Calculated properties

Q: What does r2SCAN give for a Zn atom (bonded to 4 O; 3.88 Å from the defect) at an O vacancy (charge +2; the missing O was bonded to 2 In and 1 Ga; nearest metals Ga at 1.9 Å, In at 2.4 Å, In at 2.6 Å, Ga at 3.5 Å and Ga at 3.5 Å) in melt-quenched amorphous InGaZnO4 (quench rate 270 K/ps) (remark: not checked against measurements; a learned potential made the glass; without the cell's charged background, about 0.2 eV higher per unit of positive charge; with the core hole its sign may differ)?
A: The Zn 1s BE shift (initial state only) vs. mean Zn BE of the defect-free film is 0.09 eV and the Zn 1s binding energy shift without final-state effects, relative to the same atom in the absence of the defect is 0.37 eV.